| Crystal | Symmetry | Functional | Shear modulus [GPa] | Young's modulus [GPa] | measured |
|---|---|---|---|---|---|
| TmTaO4 | P2/c | r2SCAN | 77.7 | 200 | - |
| ordered Na$_{0.75}$Li$_{0.25}$CO$_{2}$ | P1 | r2SCAN+rVV10 | 21 | 52 | - |
| Mo$_{3}$NbO$_{11}$ | R3m | r2SCAN | 23 | 59 | - |
| Ti$_{7}$C$_{4}$Bi$_{3}$ | Immm | PBEsol | 59 | 146 | - |
| CuY$_{2}$LuO$_{6}$ | P2/c | r2SCAN | 71 | 186 | - |
| β-TeO$_{2}$ | Pbca | r2SCAN+rVV10 | 19 | 50 | TeO2 (amorphous): Young's modulus = 50.7 GPa (298 K, ultrasonic); TeO2 (paratellurite, P41212): shear modulus = 19 GPa (298 K, isotropic average) |
| Mg24Zn4CrV3O32 | P4/mmm | r2SCAN+U | 111 | 273 | - |
| Zr$_{3}$P | P4$_{2}$/n | r2SCAN | 69 | 175 | - |
| Pt$_{2}$Pd$_{4}$Ni | I4/mmm | r2SCAN | 74 | 198 | - |
| SnVTa$_{2}$C$_{2}$S$_{2}$ | R-3m | r2SCAN | 51 | 136 | - |
| Sr$_{12}$Bi$_{11}$Cu$_{12}$CmS$_{36}$ | Pm | r2SCAN | 28 | 71 | - |
| ilmenite-type MgGeO$_{3}$ | - | r2SCAN+rVV10 | 110 | 277 | - |
| CuBa$_{2}$O$_{3}$ | Immm | r2SCAN+rVV10 | 42 | 110 | - |
| La2Zr3N6 | C2/m | r2SCAN | 91 | 230 | - |
| Zn11Fe6Ti6O32 | R32 | r2SCAN+U | 67 | 177 | - |
| TaSeS | Pnma | r2SCAN+rVV10 | 30 | 75 | - |